MgBeZn2Se4 (I-42m, no. 121) | MACE-MPA-0 (machine-learned potential) | shear modulus (Hill average): 27.08 GPa | Young's modulus (Hill average): 70.35 GPa | elastic constant C11: 85.49 GPa | elastic constant C12: 46.69 GPa | elastic constant C13: 46.85 GPa | elastic constant C33: 74.17 GPa